Simulation summary

optB88-vdW gives MnP-type PtSi(010) surface (5.4 Å film) (remark: doubtful: it includes the strain energy of another functional's geometry) a surface energy σ of 1.58 J/m².
PBEsol gives marshite (CuI) a heat of formation of -0.27 eV atom⁻¹. In experiments on it, the formation enthalpy is -67.8 kJ/mol (298.15 K).